Within r2SCAN+rVV10, an unsupported 8-cation-layer (011) slab cleaved from ferroelectric o-HfO2 (Pca21) (polar axis ∥ c, surface O-to-F exchange (2 F per O) at a coverage of 3 exchanged O per 37 Å² on each face) (remark: not checked against measurements) is found to have an interlayer separation Δz between cation planes 1 and 2 (plane 1 at the positive polar surface) of 1.581 angstrom.
Within r2SCAN+rVV10, a free-standing (101) film of 8 cation layers cut from polar orthorhombic (Pca21) Hf0.5Zr0.5O2 (polar axis c, Hf and Zr in alternate planes, with 3 HCl taken up on each face per 37 Å² cell) (remark: not checked against measurements; it may have no barrier to the lower form; only metastable) is found to have an interlayer separation Δz between cation planes 1 and 2 (plane 1 at the positive polar surface) of 1.872 angstrom, an interlayer separation Δz between cation planes 2 and 3 (plane 1 at the positive polar surface) of 2.119 angstrom, an interlayer separation Δz between cation planes 3 and 4 (plane 1 at the positive polar surface) of 1.683 angstrom, an interlayer separation Δz between cation planes 4 and 5 (plane 1 at the positive polar surface) of 1.865 angstrom, an interlayer separation Δz between cation planes 5 and 6 (plane 1 at the positive polar surface) of 1.834 angstrom and an interlayer separation Δz between cation planes 6 and 7 (plane 1 at the positive polar surface) of 1.838 angstrom.